gas-phase dissociative attachment Ni(CO)(PH$_{3}$) + e⁻ → CO + Ni(PH$_{3}$)⁻, with Ni(PH$_{3}$)⁻ held together only loosely / r2SCAN-D4//ωB97X-D3(BJ) (remark: not checked against measurements; the double hybrid and the other functionals disagree; another form is lower in this method) / 0 K thermochemical threshold energy 2.47 eV
an O vacancy in amorphous In-La oxide (In:La = 5:1), mean over sites / DFT (r2SCAN) (remark: a learned potential made the glass; not checked against measurements; the RPA puts such levels lower in energy; some of its traps are shallow in r2SCAN, and may ionise in a larger cell; at some sites another trap is over 1 eV lower) / E$_{CBM}$ - E(2+/0) -0.56 eV / depth of the ε(+2/0) transition level below the CBM, after any downhill hop at each charge -0.65 eV / +2/0 transition level below the conduction band, with both charges kept at one site -0.43 eV
rock-salt magnesium monoxide, B$_{Mg}$-H$_{i}$ complex, charge +1, spin 1/2, about Cs symmetry, nucleus: B with 3 O at 1.47 to 1.51 Å, 1 H at 1.56 Å and 3 Mg at 2.49 to 2.52 Å, part of the defect and with the most spin / hybrid DFT (HSE06) (remark: this charge is never the stable one; in a test radical the isotropic part was over 25% off the all-electron value) / smallest-magnitude principal value of the ¹¹B hyperfine tensor 310 MHz / principal ¹¹B hyperfine coupling constant with the second-largest absolute value 311 MHz / ¹¹B hyperfine tensor eigenvalue of largest magnitude 407 MHz / part of the ¹¹B hyperfine constant a$_{iso}$ due to core-electron spin polarization -31.7 MHz
hafnon (hafnium(IV) silicate), Si$_{Hf}$-V$_{O}$ complex, charge +1, spin 1/2, about Cs symmetry, nucleus: Si with 5 O at 1.69 to 1.98 Å and 1 Si at 2.54 Å, part of the defect, 4.28 Å from the atom with the most spin / PBEsol on HSE06 geometries (remark: this charge is never the stable one) / spin density integrated over the atom's Voronoi cell 0.011 electrons
P42/nmc-phase ZrO$_{2}$ whose cation sites are 12.5% Y and whose O sites are 3.12% vacant, the vacancies compensating the dopant, epitaxial constraint: polar phase (111), biaxial strain 0%, orientation of lowest energy for this phase, 1 SQS, Zr$_{28}$Y$_{4}$O$_{62}$ / HSE06 on r2SCAN+rVV10 geometries (remark: not checked against measurements; a more distorted form of the stress-free polar phase is lower) / HOMO energy relative to the polar Pca2_1 film, anion-aligned -0.07 eV / conduction-band offset relative to the polar Pca21 film (anion-aligned) 0.48 eV
splitting of Ga(OH)F(H$_{2}$O)-OGa(OH)$_{2}$(H$_{2}$O) (Ga$_{2}$O$_{3}$ model cluster) at the Ga–O bond by H$_{2}$O$_{2}$ (its O–O bond remaining unbroken) under aqueous conditions, 3 additional explicit water molecules, 1 M etchant, pathway in which the metal first binds the incoming group / r2SCAN-D4/SMD//B3LYP-D4 (remark: this method missed its lab check; includes the metal's uptake of water; the metal may hold too few waters; forms with a further bridge, which can be much lower, were left out) / ΔG(separated reactants → reactant complex) at 25 °C -30.2 kJ mol⁻¹ / free energy of the Ga–O bond-forming transition state TS1 relative to the isolated reactants at 25 °C -5.3 kJ mol⁻¹ / ΔG of the first intermediate (bond unbroken, new non-aqua ligand on the metal) vs. separated reactants at 25 °C -20.4 kJ mol⁻¹ / free energy of the second transition state (2 hydrogen transfers) with respect to the isolated reactants at 25 °C -6.0 kJ mol⁻¹ / Gibbs free energy of the second intermediate (bond intact, new non-water ligand on the metal) relative to the separated reactants at 25 °C -27.0 kJ mol⁻¹ / ΔG‡ for Ga-O cleavage with H transfer via TS3 measured from the separated reactants at 25 °C 5.1 kJ mol⁻¹
monoclinic hafnium(IV) oxide, N$_{O}$-Zr$_{Hf}$ complex, charge 0, spin 1/2, on the O site with 3 Hf at a mean 2.08 Å, about C1 symmetry, nucleus: O with 1 Zr at 2.04 Å and 2 Hf at 2.05 to 2.15 Å, 2.79 Å from the atom with the most spin / hybrid DFT (HSE06) (remark: this charge is never the stable one) / isotropic ¹⁷O hyperfine constant A$_{iso}$ -11.4 MHz / uniaxial hyperfine constant b of the oxygen-17 nucleus (A∥ = a + 2b) -5.46 MHz / spin density integrated over the atom's Voronoi cell 0.032 electrons / net s-electron spin within the atom's projector augmented-wave sphere 0.002 electrons / atomic p spin population ρ$_{p}$ (PAW sphere) 0.027 electrons
monoclinic zirconium(IV) oxide (P2$_{1}$/c, No. 14), Mn$_{Zr}$, N↑ − N↓ equivalent to 1 μB at q = +2 and 2 μB at q = +1 / HISS (remark: the spin is unsure; may be a broken-symmetry spin state; such values missed their lab check) / PL FWHM (0 K, electron capture, initial charge +2) 0.58 eV
monocation [Ce(C$_{5}$H$_{7}$NO$_{4}$)(H$_{2}$O)$_{5}$]⁺ in water solution, square antiprismatic, doublet, ligand bound by 1 amine N and 2 carboxyl O; ligand, in any protonation state: L-glutamate / ωB97M-V/SMD//B3LYP-D4 with 12 explicit outer waters / sum of IAO charges on the outer-shell water molecules 0.26 e
Zn$_{2}$SnO$_{4}$ (P$_{4122}$) with Zr replacing 6.25% of the Zn atoms, i.e. 1.5×10²¹ Zr atoms per cm³, uncharged dopants in a regular array, each next to 6 oxygen atoms, r2SCAN lattice as before doping, point symmetry 2 at the dopant, SOC ignored / HSE06 on r2SCAN geometries (remark: this method missed its lab check; another form is close in energy, and other methods may prefer it) / calculated ΔE$_{g}$ on doping (host-like band edges) -0.207 eV
amorphous In-Zn-O with In:Zn = 1:5, 12 O atoms (those within 4 Å of the defect) at an O vacancy (charge +2; the missing O was bonded to 1 In and 3 Zn; nearest metals Zn at 2.0 Å, Zn at 2.2 Å, Zn at 2.5 Å, In at 2.6 Å and In at 3.3 Å) / DFT (r2SCAN) (remark: not checked against measurements; a learned potential made the glass; without the cell's charged background, about 0.2 eV higher per unit of positive charge) / average defect-induced change in the initial-state O 1s binding energy of the same atoms 0.32 eV
W/Fe(100) (single adatom) / r2SCAN+rVV10 (remark: this method missed its lab check on metal adatoms) / energy change on adsorbing an isolated atom on the surface (negative if bound) -5.259 eV
wurtzite AlN (P63mc), Si on Al's site next to a vacancy of N, charge +1, spin 1/2, about Cs symmetry, nucleus: N with 1 Si at 1.79 Å and 3 Al at 1.92 to 1.95 Å, 1.79 Å from the atom with the most spin, mean of 2 alike / hybrid DFT (HSE06) / ¹⁴N Fermi contact hyperfine constant 13.9 MHz / axial part b of the ¹⁴N hyperfine interaction (A∥ = a$_{iso}$ + 2b) 2.11 MHz / ¹⁴N quadrupole coupling constant e²qQ/h 1.03 MHz / asymmetry parameter η 0.11 / spin density integrated over the atom's Voronoi cell 0.041 electrons / net s-electron spin within the atom's projector augmented-wave sphere 0.004 electrons
adsorbate-free Mo (110) facet, S atom (bonded to 4 Mo of the surface) of adsorbed atomic S, adsorbate coverage of 0.89 per nm² / PBEsol ΔSCF on r2SCAN+rVV10 geometries / binding energy of the S 2p3/2 photoemission line (zero at the Fermi level, calibrated using one measured line) 161.80 eV
adsorbed TaCl$_{5}$ reacting with adsorbed Si to give adsorbed TaCl$_{4}$ plus adsorbed SiCl on the Si-terminated (10$\bar{1}$2) surface of TaSi$_{2}$ precovered with 11.8 Si per nm², periodic surface cell of 1.53 square nanometres / r2SCAN+rVV10//rev-vdW-DF2 (remark: the same calculation in rev-vdW-DF2 missed its lab check on clean surfaces' barriers; a ligand has nearly left the adsorbed molecule; the surface itself rearranges) / activation barrier with respect to the separately adsorbed reactants 0.83 eV
tetragonal TiAl (titanium monoaluminide) (P4/mmm, No. 123), suspended 0.56 nm diameter [100]-oriented nanowire, 4-atom-cell indexing, 6-atom axial period of stoichiometry Al$_{3}$Ti$_{3}$ / DFT (r2SCAN) (remark: magnetic here, unlike the bulk, perhaps spuriously; functionals differ widely on its moments; another spin state competes) / largest local magnetic moment on any atom 1.24 μB / lowest signed atom-resolved magnetic moment (positive along the largest moment) -0.09 μB / summed site magnetic moments Σm_i per 6-atom cell 2.51 μB
alpha-quartz silicon(IV) oxide (P3$_{2}$21, No. 154), S$_{O}$-Na$_{i}$ complex, energetically preferred configuration in each charge state / hybrid DFT (HSE06) (remark: the supercell may bias an open shell's anisotropy; not checked against measurements) / change in defect formation energy at -1.5% volumetric strain under hydrostatic deformation, charge state 0 124 meV / change in defect formation energy at +1.5% volumetric strain under hydrostatic deformation, charge state 0 -111 meV / change in defect formation energy at +2% biaxial strain in the (001) plane for charge state 0 -262 meV / formation energy at -1% strain under [100] uniaxial stress relative to the unstrained crystal, charge state 0, energetically most favourable orientation 46 meV / formation energy at +1% strain under [100] uniaxial stress relative to the unstrained crystal, charge state 0, energetically most favourable orientation -125 meV
Re(0001) (clean surface), ordered monolayer of the phosphonic acid C10H6F17O3P (R-PO(OH)2 → RPO3H* + ½ H2, R = 1H,1H,2H,2H-perfluorodecyl), grafting density 2.54 molecules/nm², 1 per simulation cell / rev-vdW-DF2 (remark: this kind of calculation missed its lab check) / molecular layer thickness, taken as the vertical distance from the uncoated surface's top atom to the layer's top atom, H not counted 12.1 Å
reactant complex of the protolysis reaction NiCl$_{2}$ + HN(CH$_{3}$)$_{2}$ → Ni(N(CH$_{3}$)$_{2}$)Cl + HCl in the gas phase, S = 1 / ωB97X-D3(BJ) / interatomic distance R(Ni-Cl) for the bond cleaved during the reaction 2.14 Å / Mayer bond order of the Ni–Cl bond broken in the reaction 0.96 / interatomic distance R(H-N) for the bond cleaved during the reaction 1.02 Å / Mayer bond order of the H–N bond broken in the reaction 0.95 / r_Ni–N (bond formed during the reaction) 2.03 Å / Mayer bond order (MBO) of the Ni–N bond created during the reaction 0.49
adatom of F on free-standing puckered monolayer GeSe / r2SCAN+rVV10 (remark: one charge is never the lowest in HSE06 (negative U); such values missed their lab check) / E(+/0) - E$_{VBM}$ 0.56 eV / E$_{CBM}$ - E(+/0) 1.05 eV / (+1/0) charge transition level relative to the vacuum level -4.43 eV / E(0/-) - E$_{VBM}$ 0.47 eV / E$_{CBM}$ - E(0/-) 1.14 eV / (0/-1) charge transition level relative to the vacuum level -4.52 eV
Ru(CO)4 adsorbed on Ru/Si-terminated CsCl-type RuSi(110) precovered with 6.2 CH3 per nm², periodic surface cell of 0.97 square nanometres / r2SCAN+rVV10//rev-vdW-DF2 (remark: the same calculation in rev-vdW-DF2 missed its lab check on clean surfaces; the surface itself rearranges; an adsorbed state may be short-lived; it may split as it lands) / adsorption energy penalty vs. the clean surface (positive = weaker binding) 0.57 eV
hexagonal VN (vanadium(III) nitride) (P$\bar{6}$m2, No. 187), vacancy-mediated Y diffusion, on the V sublattice, in a pair with one V vacancy / DFT (r2SCAN) (remark: a structure wasn't relaxed in its final electronic state) / Q$_{B}$(Y, TS) from Bader charge analysis 1.75 e / μ(Y) at the transition state 0.05 μB / defect relaxation volume in the saddle-point configuration 12.0 Å^3 / nearest yttrium-nitrogen distance at the transition state 2.16 Å / nearest yttrium-vanadium distance at the transition state 2.69 Å
aqueous conversion of [VO(C6H5O2)2(H2O)2]⁺ (distorted octahedral, singlet, ligand bound by 2 phenolic O and 1 phenolic OH, protonated at coordinated phenolic O and phenolic O) to [VO(C6H5O2)(C6H6O2)(OH)(H2O)2]⁺ (octahedral, singlet, ligand bound by 1 phenolic O and 1 phenolic OH, protonated at coordinated phenolic O and phenolic O ×2), balanced by liquid water; ligand, in any protonation state: catecholate / PBE0-D3(BJ)/SMD//B3LYP-D4 with no outer waters (remark: not checked against measurements) / change in standard Gibbs free energy at 25 °C 32.0 kJ mol⁻¹
reaction Cu(dmap)* → Cu(CH3N(CH3)CH2C(CH3)O)* + H* on Al/Cu-terminated η2-CuAl(001) (axes b < c < a), dmap: 1-dimethylamino-2-propoxide / harmonic transition-state theory on r2SCAN+rVV10//rev-vdW-DF2 (remark: the same calculation in rev-vdW-DF2 missed its lab check on barriers; the barrier may be too low, as DFT didn't follow the whole path) / log10 k$_{f}$(200 °C) in s⁻¹ -0.1 / log10 k$_{f}$(300 °C) in s⁻¹ 2.2 / log10 k$_{f}$(400 °C) in s⁻¹ 3.9 / base-10 logarithm of the per-site reverse rate constant in s⁻¹ at 300 °C and unit coverages 6.4